r2SCAN run on monoclinic palladium zinc antimonide (Pd8ZnSb2) (No. 12) finished: mean Bader charge on palladium atoms = -0.23 e, mean Bader charge on zinc atoms = 0.50 e, mean Bader charge on antimony atoms = 0.65 e
r2SCAN run on orthorhombic intermetallic Ti12MoSn3 (No. 47) finished: mean Bader charge on titanium atoms = 0.64 e, mean Bader charge on molybdenum atoms = -2.31 e, mean Bader charge on tin atoms = -1.80 e
r2SCAN+rVV10 run on tetragonal Ba8Sb5Cl (No. 82) finished: mean Bader charge on barium atoms = 1.27 e, mean Bader charge on antimony atoms = -1.86 e, mean Bader charge on chlorine atoms = -0.91 e
r2SCAN+U run on monoclinic Ba2Mn(HPO4)2(H2PO4)2 (No. 14) finished: mean Bader charge on barium atoms = 1.72 e, mean Bader charge on manganese atoms = 1.64 e, mean Bader charge on hydrogen atoms = 0.67 e, mean Bader charge on phosphorus atoms = 3.87 e, mean Bader charge on oxygen atoms = -1.54 e
r2SCAN+rVV10 run on tetragonal silver magnesium gallium telluride (AgMg2GaTe4) (No. 121) finished: mean Bader charge on silver atoms = 0.16 e, mean Bader charge on magnesium atoms = 1.60 e, mean Bader charge on gallium atoms = 0.75 e, mean Bader charge on tellurium atoms = -1.03 e
r2SCAN run on orthorhombic SrBiO2I (No. 63) finished: mean Bader charge on strontium atoms = 1.61 e, mean Bader charge on bismuth atoms = 1.79 e, mean Bader charge on oxygen atoms = -1.32 e, mean Bader charge on iodine atoms = -0.77 e
r2SCAN run on Mg2AgIn8 (P4/mmm) finished: mean Bader charge on magnesium atoms = 1.43 e, mean Bader charge on silver atoms = -0.44 e, mean Bader charge on indium atoms = -0.30 e
r2SCAN+rVV10 run on triclinic C19H17NO2 (No. 2) finished: mean Bader charge on carbon atoms = 0.15 e, mean Bader charge on hydrogen atoms = 0.05 e, mean Bader charge on oxygen atoms = -1.23 e, mean Bader charge on nitrogen atoms = -1.33 e
r2SCAN run on Y6RhZn5 (Cmmm) finished: mean Bader charge on yttrium atoms = 1.50 e, mean Bader charge on rhodium atoms = -2.19 e, mean Bader charge on zinc atoms = -1.37 e
r2SCAN run on cubic magnesium nickel ruthenium silicide (MgNiRuSi) (No. 216) finished: mean Bader charge on magnesium atoms = 1.60 e, mean Bader charge on nickel atoms = -0.52 e, mean Bader charge on ruthenium atoms = -1.27 e, mean Bader charge on silicon atoms = 0.19 e
r2SCAN run on monoclinic Ca4SiBi (No. 15) finished: mean Bader charge on calcium atoms = 1.15 e, mean Bader charge on silicon atoms = -2.32 e, mean Bader charge on bismuth atoms = -2.30 e
r2SCAN+rVV10 run on hexagonal potassium indium sulfide (K6InS4) (No. 186) finished: mean Bader charge on potassium atoms = 0.76 e, mean Bader charge on indium atoms = 1.13 e, mean Bader charge on sulfur atoms = -1.36 e